First-principles data

compound & symmetry & system & theory & result \\
\hline
HgBeSe2 & I-42d & electrons & r2SCAN + spin-orbit coupling & Seebeck coefficient at 300 K (doping 1e+18 per cm³) -253 μV/K; Seebeck coefficient at 300 K (doping 1e+19 per cm³) -95 μV/K; Seebeck coefficient at 300 K (doping 1e+20 per cm³) -27 μV/K \\
orthorhombic SrSbF5 & Pbcm & hole-type charge carriers & r2SCAN + spin-orbit coupling & Seebeck coefficient at 300 K (doping 1e+18 per cm³) 656 μV/K; Seebeck coefficient at 300 K (doping 1e+19 per cm³) 458 μV/K; Seebeck coefficient at 300 K (doping 1e+20 per cm³) 263 μV/K; Seebeck coefficient at 300 K (doping 1e+21 per cm³) 87 μV/K \\
BaSr2AsN & P4/mmm & holes & HSE06 + spin-orbit coupling & Seebeck coefficient at 300 K (doping 1e+18 per cm³) 414 μV/K; Seebeck coefficient at 300 K (doping 1e+19 per cm³) 226 μV/K; Seebeck coefficient at 300 K (doping 1e+20 per cm³) 90 μV/K; Seebeck coefficient at 300 K (doping 1e+21 per cm³) 46 μV/K \\
Ruddlesden–Popper Cs2SnI2Cl2 & I4/mmm & holes & HSE06 + spin-orbit coupling & Seebeck coefficient at 300 K (doping 1e+18 per cm³) 429 μV/K; Seebeck coefficient at 300 K (doping 1e+19 per cm³) 232 μV/K; Seebeck coefficient at 300 K (doping 1e+20 per cm³) 56 μV/K \\